First-principles data

When Zn3Se2Te (space group I-4m2) (+3% uniaxial strain along [100]) is calculated with GGA-PBEsol, the onset of the high-absorption region (α ≥ 10/μm) is 2.425 eV, the reflectivity at 589 nm is 28.51 %, the refractive index n (λ = 589 nm) is 3.268, the imaginary part of the refractive index at 589 nm is 0.260, the refractive index n (λ = 193 nm) is 1.796 and the imaginary part of the refractive index at 193 nm is 2.322.
We ran HSE on Ga₂SeSTe (space group No. 9) (+4.5% shear, axes [010] and [001]) and found that its onset of the high-absorption region (α ≥ 10/μm) is 3.215 eV, its reflectivity at 589 nm is 20.95 %, its refractive index n (λ = 589 nm) is 2.688, its imaginary part of the refractive index at 589 nm is 0.000, its refractive index n (λ = 193 nm) is 2.364 and its imaginary part of the refractive index at 193 nm is 2.085.
When Sr₂AlTaO₆ (space group No. 123) (P4/mmm configuration, 67% heteroatomic pairs) is calculated with HSE, the onset of the high-absorption region (α ≥ 10/μm) is 5.257 eV, the reflectivity at 589 nm is 10.91 %, the refractive index n (λ = 589 nm) is 1.987, the imaginary part of the refractive index at 589 nm is 0.000, the refractive index n (λ = 193 nm) is 2.507 and the imaginary part of the refractive index at 193 nm is 0.603.
We ran BEEF-vdW on YLuZn2P2O2 (space group P2/m) and found that its onset of the high-absorption region (α ≥ 10/μm) is 2.755 eV, its reflectivity at 589 nm is 30.03 %, its refractive index n (λ = 589 nm) is 3.424, its imaginary part of the refractive index at 589 nm is 0.042, its refractive index n (λ = 193 nm) is 1.382 and its imaginary part of the refractive index at 193 nm is 2.203.
We ran GGA-PBEsol on ordered Sn₀.₅Si₂.₅N₄ (space group No. 6) (+4.5% shear, axes [010] and [001]) and found that its onset of the high-absorption region (α ≥ 10/μm) is 4.243 eV, its reflectivity at 589 nm is 15.00 %, its refractive index n (λ = 589 nm) is 2.264, its imaginary part of the refractive index at 589 nm is 0.000, its refractive index n (λ = 193 nm) is 2.749 and its imaginary part of the refractive index at 193 nm is 0.774.
We ran rev-vdW-DF2 on TiZr2S5Se (space group Cm) (-1.5% biaxial strain in the (001) plane) and found that its onset of the high-absorption region (α ≥ 10/μm) is 1.147 eV, its reflectivity at 589 nm is 43.43 %, its refractive index n (λ = 589 nm) is 3.394, its imaginary part of the refractive index at 589 nm is 2.166, its refractive index n (λ = 193 nm) is 1.642 and its imaginary part of the refractive index at 193 nm is 1.992.
When Al3BNP3 (space group Cm) (-2% biaxial strain in the (010) plane) is calculated with HSE, the onset of the high-absorption region (α ≥ 10/μm) is 3.136 eV, the reflectivity at 589 nm is 26.34 %, the refractive index n (λ = 589 nm) is 3.107, the imaginary part of the refractive index at 589 nm is 0.065, the refractive index n (λ = 193 nm) is 2.698 and the imaginary part of the refractive index at 193 nm is 2.811.
We ran r²SCAN on β-SrGeP₂O₈ and found that its onset of the high-absorption region (α ≥ 10/μm) is 6.408 eV, its reflectivity at 589 nm is 6.604 %, its refractive index n (λ = 589 nm) is 1.692, its imaginary part of the refractive index at 589 nm is 0.000, its refractive index n (λ = 193 nm) is 2.023 and its imaginary part of the refractive index at 193 nm is 0.156.
We ran GGA-PBEsol on Mg₃BN₃ (space group No. 123) and found that its onset of the high-absorption region (α ≥ 10/μm) is 3.278 eV, its reflectivity at 589 nm is 16.07 %, its refractive index n (λ = 589 nm) is 2.332, its imaginary part of the refractive index at 589 nm is 0.111, its refractive index n (λ = 193 nm) is 2.405 and its imaginary part of the refractive index at 193 nm is 1.026.
We ran r²SCAN on Mg₂LaTaO₆ (space group No. 148) (at 2.5 GPa) and found that its onset of the high-absorption region (α ≥ 10/μm) is 4.997 eV, its reflectivity at 589 nm is 12.05 %, its refractive index n (λ = 589 nm) is 2.063, its imaginary part of the refractive index at 589 nm is 0.000, its refractive index n (λ = 193 nm) is 2.177 and its imaginary part of the refractive index at 193 nm is 1.042.
We ran HSE on LiSeAsS (space group No. 8) and found that its onset of the high-absorption region (α ≥ 10/μm) is 0.975 eV, its reflectivity at 589 nm is 41.12 %, its refractive index n (λ = 589 nm) is 3.443, its imaginary part of the refractive index at 589 nm is 1.911, its refractive index n (λ = 193 nm) is 2.410 and its imaginary part of the refractive index at 193 nm is 1.459.
Experimentally, LiLuF4 (I41/a) has a refractive index of 1.468 (scheelite, at 632.8 nm, in the basal plane, 300 K). When scheelite LiLuF₄ is calculated with DD-r²SCANH, the onset of the high-absorption region (α ≥ 10/μm) is 13.94 eV, the reflectivity at 589 nm is 2.818 %, the refractive index n (λ = 589 nm) is 1.403, the imaginary part of the refractive index at 589 nm is 0.000, the refractive index n (λ = 193 nm) is 1.440 and the imaginary part of the refractive index at 193 nm is 0.000.
When LiBaAgHfS₄ (space group No. 112) is calculated with GGA-PBEsol, the onset of the high-absorption region (α ≥ 10/μm) is 2.521 eV, the reflectivity at 589 nm is 24.17 %, the refractive index n (λ = 589 nm) is 2.929, the imaginary part of the refractive index at 589 nm is 0.112, the refractive index n (λ = 193 nm) is 1.932 and the imaginary part of the refractive index at 193 nm is 1.514.
In the lab, ZnSiN2 (Pna21) shows a refractive index of 2.18 (film, at 676.4 nm, in the basal plane, TM guided mode, assumed to be n_y). We ran DD-RSH-CAM on orthorhombic ZnSiN2 (space group Pna21) (+3.6% shear strain between [100] and [010]) and found that its onset of the high-absorption region (α ≥ 10/μm) is 6.717 eV, its reflectivity at 589 nm is 11.92 %, its refractive index n (λ = 589 nm) is 2.054, its imaginary part of the refractive index at 589 nm is 0.000, its refractive index n (λ = 193 nm) is 2.521 and its imaginary part of the refractive index at 193 nm is 0.123.
We ran r²SCAN on Rb₂MgIBr₃ (space group No. 71) (at 1.5 GPa) and found that its onset of the high-absorption region (α ≥ 10/μm) is 5.654 eV, its reflectivity at 589 nm is 8.284 %, its refractive index n (λ = 589 nm) is 1.808, its imaginary part of the refractive index at 589 nm is 0.000, its refractive index n (λ = 193 nm) is 2.366 and its imaginary part of the refractive index at 193 nm is 0.457.
We ran HSE06+D3 on MgAl₂SnO₆ (space group No. 164) (at 6 GPa) and found that its onset of the high-absorption region (α ≥ 10/μm) is 6.525 eV, its reflectivity at 589 nm is 7.320 %, its refractive index n (λ = 589 nm) is 1.742, its imaginary part of the refractive index at 589 nm is 0.015, its refractive index n (λ = 193 nm) is 1.921 and its imaginary part of the refractive index at 193 nm is 0.142.
As measured, unstrained Mg2SiO4 (orthorhombic, Pnma) has a refractive index of 1.65 (at 589 nm). When Mg₂SiO₄ (space group No. 164) (under uniaxial strain of -2.25% in the [11̄00] direction) is calculated with GGA-PBEsol, the onset of the high-absorption region (α ≥ 10/μm) is 5.968 eV, the reflectivity at 589 nm is 7.293 %, the refractive index n (λ = 589 nm) is 1.740, the imaginary part of the refractive index at 589 nm is 0.000, the refractive index n (λ = 193 nm) is 2.004 and the imaginary part of the refractive index at 193 nm is 0.191.
We ran r²SCAN on MoSbF6 (space group R-3) (on the lattice of MoBiF6) and found that its onset of the high-absorption region (α ≥ 10/μm) is 4.512 eV, its reflectivity at 589 nm is 8.777 %, its refractive index n (λ = 589 nm) is 1.842, its imaginary part of the refractive index at 589 nm is 0.000, its refractive index n (λ = 193 nm) is 1.384 and its imaginary part of the refractive index at 193 nm is 0.656.
When NaCaAs (space group F-43m) is calculated with r²SCAN, the onset of the high-absorption region (α ≥ 10/μm) is 2.441 eV, the reflectivity at 589 nm is 24.78 %, the refractive index n (λ = 589 nm) is 2.983, the imaginary part of the refractive index at 589 nm is 0.009, the refractive index n (λ = 193 nm) is 0.961 and the imaginary part of the refractive index at 193 nm is 1.557.
When ZnGeP2 (chalcopyrite, I-42d) is measured, the refractive index is 3.09. We ran EV93 on ZnGeP2 (space group Pmm2) and found that its onset of the high-absorption region (α ≥ 10/μm) is 2.029 eV, its reflectivity at 589 nm is 31.90 %, its refractive index n (λ = 589 nm) is 3.518, its imaginary part of the refractive index at 589 nm is 0.500, its refractive index n (λ = 193 nm) is 1.553 and its imaginary part of the refractive index at 193 nm is 2.563.
We ran r²SCAN on 2H-YCuO2 (space group P63/mmc) and found that its onset of the high-absorption region (α ≥ 10/μm) is 3.140 eV, its reflectivity at 589 nm is 15.77 %, its refractive index n (λ = 589 nm) is 2.317, its imaginary part of the refractive index at 589 nm is 0.000 and its refractive index n (λ = 193 nm) is 2.073.
We ran ωB97X on ordered Cu₂Cd₀.₅Hg₀.₅Br₄ (space group No. 38) and found that its onset of the high-absorption region (α ≥ 10/μm) is 6.404 eV, its reflectivity at 589 nm is 7.777 %, its refractive index n (λ = 589 nm) is 1.773, its imaginary part of the refractive index at 589 nm is 0.000, its refractive index n (λ = 193 nm) is 2.334 and its imaginary part of the refractive index at 193 nm is 0.166.
We ran rev-vdW-DF2 on Mg₂Ge₅ZnO₈ (space group No. 99) (at 0.5 GPa) and found that its onset of the high-absorption region (α ≥ 10/μm) is 2.752 eV, its reflectivity at 589 nm is 22.77 %, its refractive index n (λ = 589 nm) is 2.805, its imaginary part of the refractive index at 589 nm is 0.224, its refractive index n (λ = 193 nm) is 1.922 and its imaginary part of the refractive index at 193 nm is 1.453.
When BiSeCl (space group P21/m) is calculated with r²SCAN+D3(BJ), the onset of the high-absorption region (α ≥ 10/μm) is 2.844 eV, the reflectivity at 589 nm is 27.97 %, the refractive index n (λ = 589 nm) is 3.243, the imaginary part of the refractive index at 589 nm is 0.087, the refractive index n (λ = 193 nm) is 0.560 and the imaginary part of the refractive index at 193 nm is 1.856.